Calculated properties

- grain-boundary diffusion of Ir vacancies along the Σ3 (111)[1-10] symmetric tilt boundary of CsCl-type IrAl: DFT-r2SCAN (remark: not checked against measurements) segregation energy from the same defect in bulk IrAl (negative if bound) 1.22 eV